Computed values

| Crystal | Symmetry | System | Method | Remark | Result | lab value |
|---|---|---|---|---|---|---|
| ZrSn2O6 | P42/mnm | - | PBEsol | - | volume 12 Å³ per atom | - |
| ordered MoGa0.75Al4.25 | #155 | - | r²SCAN | - | calculated bandgap 0.0 eV | - |
| SrV2O4 | P21/c | - | r²SCAN+U | - | calculated direct band gap 1.41 eV | - |
| orthorhombic I titanium dioxide | - | - | HSE06 | - | formation enthalpy -3.1 eV atom⁻¹ | formation enthalpy -941.8 kJ/mol (brookite, 298 K) |
| S3Sn2Sr | #44 | - | r²SCAN+rVV10 with independent particles and HSE06's gap | - | difference in optical absorption threshold between polarizations 0.61 eV; electronic contribution to the relative permittivity at the independent-particle level 13.03; theoretical maximum solar cell efficiency for a film 500 nm thick 24.0 %; α at λ = 589 nm 20.67 per μm | - |
| CoZn | #123 | double counting: fixed, bands: r2scan, kelvin: 600 | r²SCAN+DMFT at 600 K with a fixed double counting, paramagnetic, with an assumed rate for phonons | - | ρ_DMFT(600 K) 45 micro-ohm cm | - |
| Al2NiTb | #63 | - | PBEsol | - | crystal density 6.47 g/cm³; DOS at EF 0.48 per eV per atom | - |
| Ca3CoHf5O28Ti6Y | #1 | - | r²SCAN+rVV10 | - | formation enthalpy -3.5 eV atom⁻¹ | - |
| gamma-magnesium orthogermanate | - | temperature: 300 | Boltzmann equation in the hybrid HSE06 | - | orientationally averaged κph at T = 300 K from the BTE with HSE06 force constants 31.35 W/m-K; phonon thermal conductivity κph in the direction where it is lowest, from the Boltzmann equation with HSE06 at 300 K 31.35 W/m-K; anisotropy factor κ_lat(max)/κ_lat(min) at T = 300 K from the BTE with the HSE06 hybrid functional 1.00; mode-averaged relative phonon linewidth ⟨Γ/ω⟩ (HSE06 + BTE, 300 K) 0.87 %; wave-like tunneling fraction of κL at 300 K from the Boltzmann transport equation with HSE06 2.07 % | - |
| KS3U | #194 | - | r²SCAN | - | formation enthalpy -1.6 eV atom⁻¹ | - |
| BiZnAlSe4 | P4/nnc | wavelength: 355, thickness: 2000, diameter: 80, bias: 5, gap: HSE06, bands: semilocal | a photodiode's simulation (drift-diffusion, with HSE06's gap and AMSET on r²SCAN's bands) | - | photodiode 3 dB bandwidth 2.09 GHz; QE at 355 nm 100 %; bandwidth-efficiency product (BEP) 2.09 GHz; saturation photocurrent density 343.6 A/cm² | - |
| ClCs2H2O6P2Sc | #164 | - | r²SCAN | without LO-TO splitting | highest Γ-point phonon frequency 2348 cm^-1 | - |